## elementary step Rh(acac)(CO)2* → Rh(acac)(CO)* + CO* on the rhodium (211) surface predosed with 4.5 Si per nm², 1.78 nm² cell, acac: acetylacetonate
r2SCAN+rVV10//rev-vdW-DF2 results
remark: the same calculation in rev-vdW-DF2 missed its lab check on clean surfaces' barriers; the slab's lower magnetic state isn't used; it binds differently on the clean surface
change in apparent activation energy relative to the clean surface, both measured from the gas phase: 1.11 eV

## elementary step HCOOH* → HCOO* + H* on CO-covered Mo(321) with 9.0 preadsorbed CO per nm², 1.11 nm² cell
optB88-vdW//rev-vdW-DF2 results
remark: the same calculation in rev-vdW-DF2 missed its lab check on clean surfaces' barriers; the layer has a lower arrangement that the search missed; the search may have missed a lower arrangement of the layer
change in apparent activation energy relative to the clean surface, both measured from the gas phase: 0.70 eV

## HCOOH* → COOH* + H* on ethylbenzene-precovered Ru(10-15) (1.8 molecules/nm²), 1.69 nm² cell, PhEt: ethylbenzene
r2SCAN+rVV10//rev-vdW-DF2 results
remark: the same calculation in rev-vdW-DF2 missed its lab check on clean surfaces' barriers; the clean surface was searched harder than the layer; the saddle is mainly another motion than the bond's breaking; the clean surface's cell may differ in width; the clean surface's value is doubtful
change in apparent activation energy relative to the clean surface, both measured from the gas phase: 0.11 eV

## elementary step *CH3CH2I → *C2H5 + *I on Ir(111) in the presence of 1.9 adsorbed MeCp per nm², 1.61 nm² cell
RPBE//rev-vdW-DF2 results
remark: the clean surface's cell may differ in width; further bonds break past the saddle
change in apparent activation energy relative to the clean surface, both measured from the gas phase: 0.72 eV